DFT results

Crystal  System  Functional  C–Si separation averaged over 3 neighbours of the defect's carbon atom (64-site supercell, single-k-point sampling) [angstrom]
diamond cubic silicon  C at a substitutional site adjacent to a lattice vacancy, charge state +1, C_3v symmetry  HSE06 at r²SCAN's lattice  1.922